Relaxed structures from a DFT study of an adlayer of atomic Cl on Al/Cu-terminated θ-CuAl2(101)

They can include metastable forms and reference structures, such as a clean host or a free molecule. Learned potentials proposed many of the starting structures, and made any amorphous part.

A slab (Al48Cl8Cu24), relaxed in rev-vdW-DF2 with the first 30 atoms held:
80
Lattice="12.0884 0 0 -3.0221 11.6434 0 0 0 22.5" pbc="T T F"
Al 3.979 2.763 6
Al 10.023 2.763 6
Al 0.957 6.644 6
Al 7.001 6.644 6
Al -2.065 10.525 6
Al 3.979 10.525 6
Cu 0 1.254 6.348
Cu 6.044 1.254 6.348
Cu 3.022 5.135 6.348
Cu 9.066 5.135 6.348
Cu 0 9.016 6.348
Cu 6.044 9.016 6.348
Al 0.957 3.626 6.696
Al 7.001 3.626 6.696
Al 3.979 7.507 6.696
Al 10.023 7.507 6.696
Al 0.957 11.388 6.696
Al 7.001 11.388 6.696
Al 2.065 1.235 7.896
Al 8.11 1.235 7.896
Al -0.957 5.116 7.896
Al 5.088 5.116 7.896
Al 2.065 8.997 7.896
Al 8.11 8.997 7.896
Cu 3.022 3.607 8.244
Cu 9.066 3.607 8.244
Cu 0 7.488 8.244
Cu 6.044 7.488 8.244
Cu 3.022 11.369 8.244
Cu 9.066 11.369 8.244
Al 5.116 2.12 8.628
Al 11.066 2.07 8.622
Al 2.099 6.006 8.626
Al 8.04 5.954 8.607
Al -0.97 9.848 8.588
Al 5.026 9.827 8.571
Al 9.984 7.492 9.643
Al 0.917 3.608 9.654
Al 6.929 11.336 9.7
Al 0.94 11.377 9.669
Al 7.024 3.638 9.847
Al 4.059 7.489 9.86
Cu -0.034 5.938 10.143
Cu 9.036 9.836 10.14
Cu 2.981 2.055 10.159
Cu 9.007 2.093 10.248
Cu 2.998 9.799 10.211
Cu 6.041 5.95 10.333
Al 3.97 4.384 10.416
Al 7.071 0.427 10.468
Al 0.97 0.544 10.467
Al 10.004 4.453 10.48
Al 0.947 8.254 10.452
Al 7.055 8.278 10.475
Al 5.101 1.879 11.541
Al 11.12 2.038 11.647
Al 2.065 5.839 11.574
Al 5.183 9.712 11.647
Al -0.953 9.786 11.561
Al 8.172 5.936 11.746
Cu 3.015 0.425 12.022
Cu 9.102 0.376 12.035
Cu -0.014 4.314 12.013
Cu 2.902 8.116 12.022
Cu 9.088 8.242 12.022
Cu 5.837 4.189 12.067
Al 1.856 2.853 12.239
Al -1.143 6.759 12.207
Al 8.161 10.85 12.227
Al 1.739 10.472 12.257
Al 7.71 2.588 12.399
Al 4.803 6.617 12.482
Cl 8.266 4.461 13.72
Cl 5.62 8.312 13.783
Cl -0.417 5.775 14.046
Cl 8.838 9.81 14.049
Cl 7.974 1.114 14.058
Cl 2.41 1.726 14.062
Cl 4.745 5.023 14.055
Cl 2.252 9.35 14.086

A slab (Al48Cl8Cu24), relaxed in rev-vdW-DF2 with the first 30 atoms held:
80
Lattice="12.0884 0 0 -3.0221 11.6434 0 0 0 22.5" pbc="T T F"
Al 3.979 2.763 6
Al 10.023 2.763 6
Al 0.957 6.644 6
Al 7.001 6.644 6
Al -2.065 10.525 6
Al 3.979 10.525 6
Cu 0 1.254 6.348
Cu 6.044 1.254 6.348
Cu 3.022 5.135 6.348
Cu 9.066 5.135 6.348
Cu 0 9.016 6.348
Cu 6.044 9.016 6.348
Al 0.957 3.626 6.696
Al 7.001 3.626 6.696
Al 3.979 7.507 6.696
Al 10.023 7.507 6.696
Al 0.957 11.388 6.696
Al 7.001 11.388 6.696
Al 2.065 1.235 7.896
Al 8.11 1.235 7.896
Al -0.957 5.116 7.896
Al 5.088 5.116 7.896
Al 2.065 8.997 7.896
Al 8.11 8.997 7.896
Cu 3.022 3.607 8.244
Cu 9.066 3.607 8.244
Cu 0 7.488 8.244
Cu 6.044 7.488 8.244
Cu 3.022 11.369 8.244
Cu 9.066 11.369 8.244
Al 5.11 2.114 8.625
Al 11.073 2.075 8.625
Al 2.087 6.005 8.612
Al 8.046 5.953 8.613
Al -0.973 9.846 8.586
Al 5.029 9.825 8.572
Al 9.991 7.494 9.644
Al 0.926 3.614 9.664
Al 6.936 11.345 9.697
Al 0.931 11.373 9.663
Al 7.016 3.631 9.838
Al 4.056 7.453 9.865
Cu -0.031 5.941 10.146
Cu 9.041 9.832 10.146
Cu 2.985 2.055 10.167
Cu 9.009 2.102 10.248
Cu 2.981 9.796 10.172
Cu 6.051 5.939 10.337
Al 7.069 0.437 10.45
Al 3.965 4.394 10.404
Al 0.98 0.526 10.471
Al 10.001 4.459 10.489
Al 0.983 8.238 10.477
Al 7.074 8.255 10.5
Al 5.095 1.859 11.539
Al 5.168 9.746 11.527
Al 11.123 2.031 11.636
Al 2.093 5.861 11.565
Al -0.931 9.768 11.565
Al 8.164 5.943 11.767
Cu 3.027 0.407 12.026
Cu 9.107 0.38 12.032
Cu 0.005 4.315 12.013
Cu 3.025 8.135 12.027
Cu 9.109 8.242 12.029
Cu 5.822 4.173 12.062
Al 1.817 2.786 12.246
Al -1.152 6.733 12.214
Al 1.77 10.47 12.246
Al 8.137 10.812 12.236
Al 7.692 2.569 12.388
Al 4.909 6.642 12.582
Cl 8.17 4.481 13.719
Cl 4.562 4.864 13.959
Cl -0.43 5.729 14.047
Cl 5.973 7.913 14.015
Cl 7.993 1.121 14.057
Cl 2.371 1.665 14.071
Cl 2.429 9.384 14.058
Cl 8.902 9.855 14.061

A slab (Al48Cl8Cu24), relaxed in rev-vdW-DF2 with the first 30 atoms held:
80
Lattice="12.0884 0 0 -3.0221 11.6434 0 0 0 22.5" pbc="T T F"
Al 3.979 2.763 6
Al 10.023 2.763 6
Al 0.957 6.644 6
Al 7.001 6.644 6
Al -2.065 10.525 6
Al 3.979 10.525 6
Cu 0 1.254 6.348
Cu 6.044 1.254 6.348
Cu 3.022 5.135 6.348
Cu 9.066 5.135 6.348
Cu 0 9.016 6.348
Cu 6.044 9.016 6.348
Al 0.957 3.626 6.696
Al 7.001 3.626 6.696
Al 3.979 7.507 6.696
Al 10.023 7.507 6.696
Al 0.957 11.388 6.696
Al 7.001 11.388 6.696
Al 2.065 1.235 7.896
Al 8.11 1.235 7.896
Al -0.957 5.116 7.896
Al 5.088 5.116 7.896
Al 2.065 8.997 7.896
Al 8.11 8.997 7.896
Cu 3.022 3.607 8.244
Cu 9.066 3.607 8.244
Cu 0 7.488 8.244
Cu 6.044 7.488 8.244
Cu 3.022 11.369 8.244
Cu 9.066 11.369 8.244
Al 5.115 2.118 8.629
Al 11.065 2.07 8.62
Al 2.098 6.007 8.624
Al 8.04 5.954 8.608
Al -0.97 9.848 8.588
Al 5.026 9.827 8.572
Al 9.984 7.492 9.642
Al 0.918 3.609 9.655
Al 6.93 11.338 9.701
Al 0.94 11.375 9.67
Al 7.023 3.637 9.846
Al 4.058 7.488 9.859
Cu -0.035 5.939 10.143
Cu 9.037 9.834 10.14
Cu 2.982 2.053 10.159
Cu 9.006 2.094 10.247
Cu 2.998 9.799 10.211
Cu 6.04 5.949 10.334
Al 3.971 4.383 10.414
Al 7.07 0.427 10.468
Al 0.97 0.543 10.464
Al 10.003 4.453 10.481
Al 0.947 8.254 10.452
Al 7.055 8.277 10.473
Al 5.098 1.875 11.545
Al 11.12 2.039 11.643
Al 2.067 5.838 11.569
Al 5.184 9.714 11.643
Al -0.954 9.781 11.563
Al 8.169 5.935 11.744
Cu 3.012 0.421 12.022
Cu 9.106 0.377 12.033
Cu -0.011 4.313 12.009
Cu 2.903 8.116 12.022
Cu 9.087 8.24 12.021
Cu 5.836 4.184 12.067
Al 1.851 2.84 12.237
Al -1.149 6.752 12.208
Al 8.166 10.851 12.226
Al 1.734 10.467 12.258
Al 7.705 2.582 12.397
Al 4.8 6.61 12.481
Cl 8.254 4.462 13.718
Cl 5.612 8.307 13.778
Cl -0.419 5.764 14.044
Cl 7.985 1.112 14.057
Cl 2.399 1.72 14.065
Cl 4.735 5.017 14.054
Cl 2.243 9.341 14.086
Cl 8.832 9.813 14.053

A slab (Al48Cl10Cu24), relaxed in rev-vdW-DF2 with the first 30 atoms held:
82
Lattice="12.0884 0 0 -3.0221 11.6434 0 0 0 22.5" pbc="T T F"
Al 3.979 2.763 6
Al 10.023 2.763 6
Al 0.957 6.644 6
Al 7.001 6.644 6
Al -2.065 10.525 6
Al 3.979 10.525 6
Cu 0 1.254 6.348
Cu 6.044 1.254 6.348
Cu 3.022 5.135 6.348
Cu 9.066 5.135 6.348
Cu 0 9.016 6.348
Cu 6.044 9.016 6.348
Al 0.957 3.626 6.696
Al 7.001 3.626 6.696
Al 3.979 7.507 6.696
Al 10.023 7.507 6.696
Al 0.957 11.388 6.696
Al 7.001 11.388 6.696
Al 2.065 1.235 7.896
Al 8.11 1.235 7.896
Al -0.957 5.116 7.896
Al 5.088 5.116 7.896
Al 2.065 8.997 7.896
Al 8.11 8.997 7.896
Cu 3.022 3.607 8.244
Cu 9.066 3.607 8.244
Cu 0 7.488 8.244
Cu 6.044 7.488 8.244
Cu 3.022 11.369 8.244
Cu 9.066 11.369 8.244
Al 5.13 2.13 8.617
Al 11.056 2.074 8.583
Al 2.102 6.004 8.605
Al 8.034 5.956 8.581
Al -0.957 9.88 8.619
Al 5.064 9.88 8.607
Al 0.912 3.579 9.69
Al 9.952 7.484 9.652
Al 1.016 11.387 9.749
Al 7.052 3.653 9.843
Al 4.033 7.53 9.829
Al 6.997 11.386 9.82
Cu -0.04 5.95 10.097
Cu 3.026 2.048 10.185
Cu 9.011 9.855 10.186
Cu 9.042 2.101 10.28
Cu 6.025 5.97 10.307
Cu 2.991 9.838 10.297
Al 0.866 0.604 10.427
Al 4.034 4.361 10.406
Al 0.924 8.267 10.404
Al 6.983 0.517 10.458
Al 10.021 4.442 10.468
Al 7.012 8.295 10.476
Al 2.087 5.844 11.468
Al -1.02 9.744 11.559
Al 5.115 1.946 11.654
Al 11.175 2.087 11.705
Al 8.174 5.895 11.694
Al 5.137 9.725 11.673
Cu 2.823 0.397 11.939
Cu 0.019 4.352 11.94
Cu 8.982 0.354 12.013
Cu 2.846 8.08 12.011
Cu 9.077 8.173 12
Cu 5.899 4.226 12.057
Al 2.102 3.084 12.246
Al -1.05 6.81 12.188
Al 1.546 10.297 12.341
Al 7.814 2.71 12.42
Al 4.784 6.617 12.425
Al 8.051 10.711 12.4
Cl 4.767 0.566 13.681
Cl 8.437 4.545 13.737
Cl 11.569 0.92 13.78
Cl 5.214 8.5 13.764
Cl -0.344 5.713 13.978
Cl 1.747 8.881 14.047
Cl 8.449 9.253 14.048
Cl 8.079 1.221 14.062
Cl 4.992 5.173 14.086
Cl 2.379 2.88 14.357

A slab (Al48Cl10Cu24), relaxed in rev-vdW-DF2 with the first 30 atoms held:
82
Lattice="12.0884 0 0 -3.0221 11.6434 0 0 0 22.5" pbc="T T F"
Al 3.979 2.763 6
Al 10.023 2.763 6
Al 0.957 6.644 6
Al 7.001 6.644 6
Al -2.065 10.525 6
Al 3.979 10.525 6
Cu 0 1.254 6.348
Cu 6.044 1.254 6.348
Cu 3.022 5.135 6.348
Cu 9.066 5.135 6.348
Cu 0 9.016 6.348
Cu 6.044 9.016 6.348
Al 0.957 3.626 6.696
Al 7.001 3.626 6.696
Al 3.979 7.507 6.696
Al 10.023 7.507 6.696
Al 0.957 11.388 6.696
Al 7.001 11.388 6.696
Al 2.065 1.235 7.896
Al 8.11 1.235 7.896
Al -0.957 5.116 7.896
Al 5.088 5.116 7.896
Al 2.065 8.997 7.896
Al 8.11 8.997 7.896
Cu 3.022 3.607 8.244
Cu 9.066 3.607 8.244
Cu 0 7.488 8.244
Cu 6.044 7.488 8.244
Cu 3.022 11.369 8.244
Cu 9.066 11.369 8.244
Al 5.106 2.097 8.634
Al 11.07 2.075 8.597
Al 2.11 6.002 8.632
Al 8.029 5.953 8.581
Al -1.027 9.839 8.571
Al 5.121 9.877 8.595
Al 0.921 3.603 9.669
Al 9.944 7.484 9.663
Al 0.918 11.296 9.721
Al 4.053 7.52 9.821
Al 7.026 11.395 9.827
Al 7.064 3.628 9.857
Cu -0.03 5.965 10.109
Cu 2.977 2.064 10.157
Cu 3.05 9.796 10.159
Cu 9.073 2.093 10.332
Cu 6.008 5.96 10.286
Cu 9.045 9.889 10.262
Al 7.083 0.524 10.354
Al 3.971 4.397 10.418
Al 0.922 0.598 10.455
Al 10.048 4.439 10.48
Al 0.901 8.342 10.477
Al 7.057 8.252 10.45
Al 5.109 2.007 11.543
Al 2.061 5.918 11.548
Al 5.18 9.666 11.643
Al 11.216 2.104 11.717
Al 8.167 5.848 11.703
Al -1.022 9.691 11.692
Cu 3.119 0.475 11.954
Cu 5.948 4.234 12.019
Cu 0.044 4.377 11.965
Cu 9.04 8.127 12.021
Cu 2.847 8.202 12.032
Cu 8.921 0.323 12.058
Al -1.041 6.825 12.197
Al 2.332 11 12.169
Al 2.042 3.032 12.271
Al 4.673 6.505 12.412
Al 7.948 10.611 12.418
Al 7.849 2.734 12.486
Cl -0.798 10.817 13.648
Cl 5.266 8.305 13.708
Cl 11.289 0.907 13.778
Cl 8.582 4.414 13.829
Cl 7.762 1.127 14.048
Cl -0.281 5.846 14.025
Cl 2.362 9.782 13.987
Cl 5.013 5.051 14.06
Cl 8.344 9.176 14.074
Cl 2.531 2.637 14.322

A slab (Al48Cl10Cu24), relaxed in rev-vdW-DF2 with the first 30 atoms held:
82
Lattice="12.0884 0 0 -3.0221 11.6434 0 0 0 22.5" pbc="T T F"
Al 3.979 2.763 6
Al 10.023 2.763 6
Al 0.957 6.644 6
Al 7.001 6.644 6
Al -2.065 10.525 6
Al 3.979 10.525 6
Cu 0 1.254 6.348
Cu 6.044 1.254 6.348
Cu 3.022 5.135 6.348
Cu 9.066 5.135 6.348
Cu 0 9.016 6.348
Cu 6.044 9.016 6.348
Al 0.957 3.626 6.696
Al 7.001 3.626 6.696
Al 3.979 7.507 6.696
Al 10.023 7.507 6.696
Al 0.957 11.388 6.696
Al 7.001 11.388 6.696
Al 2.065 1.235 7.896
Al 8.11 1.235 7.896
Al -0.957 5.116 7.896
Al 5.088 5.116 7.896
Al 2.065 8.997 7.896
Al 8.11 8.997 7.896
Cu 3.022 3.607 8.244
Cu 9.066 3.607 8.244
Cu 0 7.488 8.244
Cu 6.044 7.488 8.244
Cu 3.022 11.369 8.244
Cu 9.066 11.369 8.244
Al 5.006 2.071 8.578
Al 11.164 2.12 8.611
Al 2.041 5.984 8.615
Al 8.1 6 8.597
Al -1.036 9.839 8.568
Al 5.112 9.878 8.61
Al 6.953 3.577 9.688
Al 3.997 7.524 9.713
Al 0.886 11.322 9.735
Al 7.06 11.397 9.737
Al 0.97 3.67 9.8
Al 10.058 7.49 9.838
Cu 9.077 2.046 10.184
Cu 2.916 2.105 10.196
Cu 5.963 5.964 10.156
Cu 3.015 9.835 10.189
Cu -0.022 5.963 10.296
Cu 9.017 9.838 10.252
Al 7.026 0.556 10.425
Al 10.051 4.397 10.397
Al 0.931 8.325 10.426
Al 0.939 0.497 10.472
Al 3.903 4.43 10.463
Al 6.897 8.29 10.462
Al 5.077 2.043 11.476
Al 8.095 5.851 11.485
Al -0.905 9.756 11.639
Al 11.15 1.955 11.65
Al 2.037 5.875 11.722
Al 5.04 9.769 11.69
Cu 3.052 0.395 11.947
Cu 6.041 4.264 11.906
Cu 8.928 0.412 11.99
Cu 8.951 8.086 11.964
Cu 2.864 8.184 11.965
Cu -0.212 4.255 12.091
Al 8.156 3.086 12.222
Al 4.701 6.505 12.269
Al 7.668 10.319 12.326
Al 2.228 10.98 12.268
Al 1.679 2.627 12.359
Al -1.108 6.789 12.454
Cl 10.89 0.584 13.698
Cl 4.651 8.435 13.715
Cl 2.032 4.51 13.754
Cl -0.35 8.537 13.767
Cl 2.217 1.208 14.011
Cl 5.383 5.227 13.975
Cl -1.329 5.255 14.044
Cl 8.106 8.936 14.029
Cl 8.2 2.553 14.295
Cl 2.618 11.036 14.37

A slab (Al48Cl10Cu24), relaxed in rev-vdW-DF2 with the first 30 atoms held:
82
Lattice="12.0884 0 0 -3.0221 11.6434 0 0 0 22.5" pbc="T T F"
Al 3.979 2.763 6
Al 10.023 2.763 6
Al 0.957 6.644 6
Al 7.001 6.644 6
Al -2.065 10.525 6
Al 3.979 10.525 6
Cu 0 1.254 6.348
Cu 6.044 1.254 6.348
Cu 3.022 5.135 6.348
Cu 9.066 5.135 6.348
Cu 0 9.016 6.348
Cu 6.044 9.016 6.348
Al 0.957 3.626 6.696
Al 7.001 3.626 6.696
Al 3.979 7.507 6.696
Al 10.023 7.507 6.696
Al 0.957 11.388 6.696
Al 7.001 11.388 6.696
Al 2.065 1.235 7.896
Al 8.11 1.235 7.896
Al -0.957 5.116 7.896
Al 5.088 5.116 7.896
Al 2.065 8.997 7.896
Al 8.11 8.997 7.896
Cu 3.022 3.607 8.244
Cu 9.066 3.607 8.244
Cu 0 7.488 8.244
Cu 6.044 7.488 8.244
Cu 3.022 11.369 8.244
Cu 9.066 11.369 8.244
Al 5.126 2.126 8.599
Al 11.062 2.074 8.582
Al 2.092 5.996 8.598
Al 8.04 5.967 8.568
Al -0.987 9.871 8.612
Al 5.093 9.885 8.644
Al 0.895 3.605 9.652
Al 7.054 3.652 9.841
Al 9.982 7.43 9.768
Al 4.017 7.513 9.778
Al 1.007 11.369 9.777
Al 7.035 11.413 9.834
Cu 3.001 2.046 10.121
Cu -0.02 5.977 10.173
Cu 9.002 9.858 10.204
Cu 9.063 2.093 10.286
Cu 6.012 5.978 10.312
Al 0.927 8.371 10.332
Cu 3.013 9.813 10.304
Al 0.941 0.589 10.428
Al 4.032 4.317 10.396
Al 7.061 0.459 10.46
Al 10.057 4.422 10.468
Al 7.019 8.282 10.519
Al 5.15 1.927 11.516
Al 2.067 5.763 11.47
Al -0.969 9.869 11.518
Al 8.195 5.934 11.597
Al 11.214 2.027 11.709
Al 5.129 9.735 11.716
Cu 3.006 0.443 11.984
Cu 5.893 4.19 12.039
Cu 0.006 4.317 12.013
Cu 2.788 8.064 12.004
Cu 9.264 8.177 12.017
Cu 8.971 0.373 12.072
Al 1.976 2.946 12.194
Al 7.911 2.853 12.396
Al 4.6 6.416 12.361
Al -0.577 7.167 12.435
Al 7.836 10.427 12.406
Al 1.667 10.371 12.507
Cl 11.572 0.577 13.708
Cl 8.279 4.855 13.694
Cl 4.778 8.358 13.721
Cl 1.016 8.395 13.876
Cl 2.715 1.873 13.98
Cl -0.567 5.534 13.992
Cl 8.224 8.914 14.03
Cl 8.328 1.534 14.103
Cl 4.8 5.005 14.066
Cl 2.637 11.253 14.217

A slab (Al48Cl12Cu24), relaxed in rev-vdW-DF2 with the first 30 atoms held:
84
Lattice="12.0884 0 0 -3.0221 11.6434 0 0 0 22.5" pbc="T T F"
Al 3.979 2.763 6
Al 10.023 2.763 6
Al 0.957 6.644 6
Al 7.001 6.644 6
Al -2.065 10.525 6
Al 3.979 10.525 6
Cu 0 1.254 6.348
Cu 6.044 1.254 6.348
Cu 3.022 5.135 6.348
Cu 9.066 5.135 6.348
Cu 0 9.016 6.348
Cu 6.044 9.016 6.348
Al 0.957 3.626 6.696
Al 7.001 3.626 6.696
Al 3.979 7.507 6.696
Al 10.023 7.507 6.696
Al 0.957 11.388 6.696
Al 7.001 11.388 6.696
Al 2.065 1.235 7.896
Al 8.11 1.235 7.896
Al -0.957 5.116 7.896
Al 5.088 5.116 7.896
Al 2.065 8.997 7.896
Al 8.11 8.997 7.896
Cu 3.022 3.607 8.244
Cu 9.066 3.607 8.244
Cu 0 7.488 8.244
Cu 6.044 7.488 8.244
Cu 3.022 11.369 8.244
Cu 9.066 11.369 8.244
Al 5.092 2.125 8.566
Al 11.171 2.113 8.561
Al 2.023 5.942 8.59
Al 8.087 5.97 8.569
Al -1.018 9.825 8.594
Al 5.097 9.876 8.553
Al 3.948 7.481 9.688
Al 0.91 11.384 9.663
Al 7.063 3.556 9.847
Al 9.999 7.417 9.771
Al 1.011 3.569 9.868
Al 7.032 11.355 9.866
Cu 9.117 2.025 10.081
Cu 3.008 9.875 10.115
Cu 3.101 2.123 10.229
Cu 0.005 5.901 10.23
Cu 6.043 5.949 10.165
Cu 9.029 9.896 10.26
Al 1.081 0.538 10.424
Al 7.015 0.577 10.442
Al 3.941 4.495 10.404
Al 1.068 8.31 10.403
Al 9.98 4.399 10.529
Al 7.107 8.262 10.489
Al 5.117 9.743 11.422
Al 11.253 1.914 11.512
Al -0.844 9.851 11.515
Al 5.142 1.958 11.697
Al 8.139 5.943 11.698
Al 2.17 5.998 11.71
Cu 3.079 8.269 11.947
Cu 3.077 0.43 12.026
Cu 8.955 0.602 12.011
Cu 5.993 4.451 11.952
Cu 9.253 8.166 11.97
Cu -0.071 4.23 12.056
Al 2.012 10.722 12.223
Al 5.168 7.021 12.273
Al -0.587 7.166 12.287
Al 2.189 3.093 12.397
Al 8.131 10.404 12.621
Al 9.7 3.91 13.205
Cl 5.951 10.364 13.597
Cl 11.599 0.645 13.709
Cl 5.495 3.077 13.662
Cl 8.588 2.12 13.829
Cl 2.567 4.943 13.794
Cl 2.483 1.604 14.024
Cl 2.641 9.587 14.003
Cl 8.428 5.505 14.106
Cl 8.888 8.957 14.159
Cl -0.038 7.371 14.339
Cl 5.49 6.995 14.391
Cl -0.603 4.018 14.484

A slab (Al48Cl12Cu24), relaxed in rev-vdW-DF2 with the first 30 atoms held:
84
Lattice="12.0884 0 0 -3.0221 11.6434 0 0 0 22.5" pbc="T T F"
Al 3.979 2.763 6
Al 10.023 2.763 6
Al 0.957 6.644 6
Al 7.001 6.644 6
Al -2.065 10.525 6
Al 3.979 10.525 6
Cu 0 1.254 6.348
Cu 6.044 1.254 6.348
Cu 3.022 5.135 6.348
Cu 9.066 5.135 6.348
Cu 0 9.016 6.348
Cu 6.044 9.016 6.348
Al 0.957 3.626 6.696
Al 7.001 3.626 6.696
Al 3.979 7.507 6.696
Al 10.023 7.507 6.696
Al 0.957 11.388 6.696
Al 7.001 11.388 6.696
Al 2.065 1.235 7.896
Al 8.11 1.235 7.896
Al -0.957 5.116 7.896
Al 5.088 5.116 7.896
Al 2.065 8.997 7.896
Al 8.11 8.997 7.896
Cu 3.022 3.607 8.244
Cu 9.066 3.607 8.244
Cu 0 7.488 8.244
Cu 6.044 7.488 8.244
Cu 3.022 11.369 8.244
Cu 9.066 11.369 8.244
Al 5.088 2.096 8.599
Al 11.122 2.113 8.562
Al 2.05 5.946 8.597
Al 8.06 5.924 8.568
Al -1.034 9.825 8.566
Al 5.129 9.873 8.606
Al 3.95 7.5 9.69
Al 9.984 7.478 9.688
Al 0.879 11.329 9.744
Al 0.988 3.517 9.832
Al 7.029 11.419 9.804
Al 7.09 3.545 9.91
Cu 2.989 9.867 10.092
Cu 3.076 2.095 10.223
Cu 6.014 5.935 10.204
Cu 0.021 5.95 10.165
Cu 8.993 9.895 10.231
Cu 9.172 2.108 10.313
Al 7.051 0.634 10.401
Al 3.912 4.52 10.431
Al 10.022 4.494 10.375
Al 7.05 8.23 10.404
Al 1.051 0.521 10.464
Al 0.953 8.349 10.495
Al 5.107 9.774 11.47
Al 8.171 5.926 11.585
Al -1.017 9.714 11.608
Al 11.275 1.827 11.744
Al 5.09 1.991 11.678
Al 2.131 6.072 11.714
Cu -0.012 4.35 11.921
Cu 9.093 8.14 11.91
Cu 3.044 8.328 11.949
Cu 8.949 0.366 12.041
Cu 6.037 4.399 12.004
Cu 3.107 0.402 12.073
Al 2.35 10.976 12.202
Al 2.297 3.271 12.347
Al -0.898 6.925 12.258
Al 5.066 6.983 12.279
Al 7.668 10.217 12.409
Al 8.737 3.203 12.555
Cl 11.339 0.273 13.728
Cl 5.107 3.143 13.681
Cl 10.867 3.422 13.7
Cl -0.477 10.283 13.7
Cl 8.03 5.023 13.823
Cl 8.068 1.557 13.92
Cl 2.135 5.09 13.854
Cl 2.087 1.815 13.956
Cl 8.098 8.686 13.984
Cl 2.951 9.851 14.001
Cl 5.202 6.813 14.405
Cl -0.681 6.871 14.383

A slab (Al48Cl12Cu24), relaxed in rev-vdW-DF2 with the first 30 atoms held:
84
Lattice="12.0884 0 0 -3.0221 11.6434 0 0 0 22.5" pbc="T T F"
Al 3.979 2.763 6
Al 10.023 2.763 6
Al 0.957 6.644 6
Al 7.001 6.644 6
Al -2.065 10.525 6
Al 3.979 10.525 6
Cu 0 1.254 6.348
Cu 6.044 1.254 6.348
Cu 3.022 5.135 6.348
Cu 9.066 5.135 6.348
Cu 0 9.016 6.348
Cu 6.044 9.016 6.348
Al 0.957 3.626 6.696
Al 7.001 3.626 6.696
Al 3.979 7.507 6.696
Al 10.023 7.507 6.696
Al 0.957 11.388 6.696
Al 7.001 11.388 6.696
Al 2.065 1.235 7.896
Al 8.11 1.235 7.896
Al -0.957 5.116 7.896
Al 5.088 5.116 7.896
Al 2.065 8.997 7.896
Al 8.11 8.997 7.896
Cu 3.022 3.607 8.244
Cu 9.066 3.607 8.244
Cu 0 7.488 8.244
Cu 6.044 7.488 8.244
Cu 3.022 11.369 8.244
Cu 9.066 11.369 8.244
Al 5.006 2.067 8.549
Al 11.143 2.071 8.641
Al 8.057 5.943 8.573
Al 2.082 5.983 8.572
Al -1.011 9.852 8.597
Al 5.111 9.878 8.583
Al 6.968 3.537 9.71
Al 1.007 3.63 9.724
Al 3.96 7.545 9.702
Al 10.018 7.456 9.699
Al 0.935 11.331 9.776
Al 6.986 11.324 9.956
Cu 2.988 2.099 10.23
Cu 9.101 2.066 10.2
Cu 0.046 5.954 10.159
Cu 5.991 5.972 10.181
Cu 3.037 9.91 10.197
Cu 9.022 9.874 10.291
Al 6.952 0.658 10.375
Al 3.962 4.436 10.431
Al 10.052 4.5 10.429
Al 7.037 8.271 10.412
Al 1.012 8.404 10.424
Al 0.983 0.501 10.505
Al 5.047 2.002 11.634
Al 11.185 2.052 11.645
Al 8.049 5.858 11.578
Al 2.151 5.967 11.598
Al 5.179 9.675 11.629
Al -0.949 9.832 11.775
Cu 6.103 4.322 11.909
Cu 9.195 8.088 11.896
Cu 3.175 0.372 12.023
Cu -0.068 4.34 11.958
Cu 3.037 8.263 11.986
Cu 8.785 0.546 12.067
Al -0.607 7.108 12.219
Al 1.764 2.67 12.316
Al 8.433 3.275 12.289
Al 4.887 6.71 12.315
Al 2.37 10.91 12.473
Al 8.175 10.48 12.63
Cl 5.318 3.045 13.646
Cl 2.045 4.591 13.617
Cl 8.421 6.756 13.612
Cl 10.782 0.831 13.726
Cl 7.118 0.179 13.753
Cl 6.5 9.501 13.787
Cl 2.057 9.229 13.939
Cl 2.218 1.326 14.021
Cl -2.15 9.93 13.998
Cl -0.344 6.728 14.302
Cl 8.883 3.421 14.375
Cl 5.01 6.428 14.431

A slab (Al48Cl12Cu24), relaxed in rev-vdW-DF2 with the first 30 atoms held:
84
Lattice="12.0884 0 0 -3.0221 11.6434 0 0 0 22.5" pbc="T T F"
Al 3.979 2.763 6
Al 10.023 2.763 6
Al 0.957 6.644 6
Al 7.001 6.644 6
Al -2.065 10.525 6
Al 3.979 10.525 6
Cu 0 1.254 6.348
Cu 6.044 1.254 6.348
Cu 3.022 5.135 6.348
Cu 9.066 5.135 6.348
Cu 0 9.016 6.348
Cu 6.044 9.016 6.348
Al 0.957 3.626 6.696
Al 7.001 3.626 6.696
Al 3.979 7.507 6.696
Al 10.023 7.507 6.696
Al 0.957 11.388 6.696
Al 7.001 11.388 6.696
Al 2.065 1.235 7.896
Al 8.11 1.235 7.896
Al -0.957 5.116 7.896
Al 5.088 5.116 7.896
Al 2.065 8.997 7.896
Al 8.11 8.997 7.896
Cu 3.022 3.607 8.244
Cu 9.066 3.607 8.244
Cu 0 7.488 8.244
Cu 6.044 7.488 8.244
Cu 3.022 11.369 8.244
Cu 9.066 11.369 8.244
Al 5.087 2.095 8.598
Al 11.118 2.113 8.561
Al 2.049 5.947 8.596
Al 8.059 5.925 8.569
Al -1.034 9.824 8.567
Al 5.13 9.874 8.607
Al 3.95 7.5 9.688
Al 9.983 7.478 9.69
Al 0.879 11.328 9.745
Al 0.985 3.516 9.826
Al 7.028 11.421 9.804
Al 7.088 3.547 9.907
Cu 2.991 9.866 10.091
Cu 3.076 2.096 10.222
Cu 0.019 5.95 10.165
Cu 6.012 5.937 10.204
Cu 8.992 9.893 10.23
Cu 9.169 2.113 10.32
Al 7.05 0.636 10.401
Al 3.908 4.521 10.432
Al 10.015 4.501 10.374
Al 7.047 8.229 10.406
Al 1.058 0.514 10.461
Al 0.951 8.348 10.495
Al 5.105 9.773 11.473
Al 8.164 5.926 11.591
Al -1.019 9.714 11.612
Al 11.282 1.827 11.729
Al 5.091 1.992 11.677
Al 2.127 6.069 11.719
Cu -0.02 4.341 11.916
Cu 9.09 8.14 11.912
Cu 3.038 8.326 11.948
Cu 8.946 0.365 12.043
Cu 6.029 4.4 12.002
Cu 3.106 0.404 12.074
Al 2.349 10.976 12.199
Al 2.285 3.269 12.345
Al -0.901 6.922 12.257
Al 5.061 6.983 12.281
Al 7.67 10.221 12.405
Al 8.75 3.209 12.568
Cl 11.342 0.283 13.719
Cl 5.115 3.138 13.68
Cl 10.863 3.432 13.708
Cl -0.484 10.276 13.705
Cl 8.024 5.023 13.829
Cl 8.072 1.558 13.922
Cl 2.14 5.084 13.859
Cl 2.098 1.81 13.955
Cl 8.1 8.695 13.986
Cl 2.949 9.859 14.002
Cl 5.203 6.816 14.407
Cl -0.684 6.867 14.382
